| compound | system | functional | remark | mean QTAIM (Bader) atomic charge in the starting surface, surface Ge subsequently bonded to 1 added O [e] | post-modification mean Bader charge of surface Ge bound to 1 added O [e] | mean d(Ge–Ge) of intact back bonds, pre-modification, surface Ge receiving 1 added O [angstrom] | mean bond distance from surface Ge carrying 1 added O to its back-bonded Ge neighbours, intact bonds, after modification [angstrom] |
|---|---|---|---|---|---|---|---|
| Ge(100)-(2×1), with one Cl on each dimer atom, after adsorbing 3.1 O per nm² | 1.28 nm² cell | r2SCAN+rVV10 | a rebuilt layer, which a real surface needn't reach | 0.43 | 1.07 | 2.450 | 2.432 |